Simulation summary

Calculations on the (100) surface of YGeS (I4/mmm) (3.7 Å film) with vdW-DF3-opt2 yield a work function φ of 4.6 eV.
Calculations on the hexagonal Ti$_{4}$GeC$_{2}$Bi(11$\bar{2}$0) surface (P$\bar{6}$m2) (4.7 Å thick film) with HSE06 yield a work function φ of 3.7 eV.
With r2SCAN, we obtain for the (0001) surface of hexagonal tantalum germanide (TaGe$_{2}$) (P6$_{2}$22) (4.5 Å thick film) (remark: doubtful) a work function φ of 4.3 eV.
Calculations on the (101) surface of tetragonal hafnium titanium silicide (HfTi$_{2}$Si$_{2}$) (P4/mbm) (6.0 Å thick film) with HSE06 yield a work function φ of 3.6 eV.
With r2SCAN+SOC, we obtain for the NiAs-type TiSe(11$\bar{2}$0) surface (5.0 Å thick film) a work function φ of 3.9 eV.
With LDA, we obtain for the (100) surface of tetragonal cobalt niobium germanide (CoNbGe$_{2}$) (P4/nmm) (9.2 Å thick film) a work function φ of 4.7 eV.
Calculations on the (11$\bar{2}$0) surface of rhombohedral Sr$_{2}$MgZn intermetallic (R3m) (4.7 Å thick film) with r2SCAN+SOC yield a work function φ of 2.7 eV.
With HSE06, we obtain for the (0001) surface of hexagonal CaMg$_{3}$Cu$_{3}$ intermetallic (P6$_{3}$/m) (8.4 Å thick film) a work function φ of 3.5 eV.
With PBEsol, we obtain for the (001) surface of NiB (Cmcm) (5.9 Å film) a work function φ of 5.3 eV.
With HSE06, we obtain for the (010) surface of orthorhombic Sc$_{5}$HfZn$_{6}$ intermetallic (Cmmm) (20.9 Å thick film) a work function φ of 3.9 eV.
With HSE06, we obtain for the (100) surface of tetragonal barium copper germanide (BaCuGe$_{3}$) (I4mm) (4.5 Å thick film) a work function φ of 3.7 eV.
Calculations on the (100) surface of tetragonal Ti$_{2}$Ag intermetallic (I4/mmm) (4.4 Å thick film) with PBEsol yield a work function φ of 3.8 eV.